Simulation summary

## tetragonal perovskite PbTiO3
HSEsol results
calculated minimum vertical band gap: 3.670 eV